Computed values

Compound & Symmetry & System & Theory & Remark & Result \\
\hline
Pb4AuRh & I422 & (001) biaxial strain, ε = +1% & DFT (PBE) & - & electronic DOS in a window of about ±0.2 eV centered on the Fermi energy 0.556 states/eV per atom; strain energy 1.452 meV atom⁻¹; mean biaxial stress (tension positive) 1.026 GPa \\
ZrSiS & P4/nmm & +2.4% biaxial strain in the (001) plane, other dimensions held & DFT (PBE) & - & frequency of the lowest Γ-point optical mode (negative values denote imaginary frequencies) 117.0 cm^-1 \\
ZrHf3O8 & Pmm2 & (100) biaxial strain, ε = +0.75% & WC & doubtful: the result may have an error that comes from the set-up or the analysis & electron effective mass m* 0.98 m_0 \\
Ba2HfTiO6 & P4/mmm & - & DFT-LDA & doubtful: the cells may differ in a second way, such as a distortion that only some of them made, so their differences needn't come from the stated change & mean atomic volume 13 Å³/atom \\
NbTaC2 & R-3m & - & MACE-MPA-0 (machine-learned potential) & - & total-energy difference E − E(ordered P4/mmm) -1.888 meV atom⁻¹ \\
TiSi3O8 & C2 & - & SevenNet-0 (machine-learned potential) & - & mean atomic volume 18 Å³/atom \\
Si3Ge3N8 & Pm & ε_biax = -2.25% in the (001) plane, all other strains zero & MACE-MPA-0 (machine-learned potential) & - & strain energy 19.10 meV atom⁻¹; mean biaxial stress (tension positive) -12.38 GPa \\
Nb2SnBa3O9 & P-3m1 & under +0.75% shear between [11-20] and [1-100] & DFT (PBEsol) & - & mean nearest-neighbour (NN) spacing 2.169 Å; d_min(O–first shell) 1.903 Å; largest O–ligand distance in the first coordination shell 2.122 Å \\